formula; system; functional; remark; harmonic wavenumber (intensity-weighted mean) [cm-1]
α-cristobalite SiO2(101) with 4.9 single silanols per nm²; band of the symmetric C-H stretch of CH3 bonded to Si (3 modes per cell) at the reacting site before the step O-SiMe3* + SiH2(NEt2)2 → O-SiH2(NEt2)* + SiMe3(NEt2) (earlier: SiMe3(NMe2) binds at O-H and loses NMe2 as HNMe2), 1.6 nm² cell; PBEsol; such values missed their lab check in r2SCAN+rVV10; 2945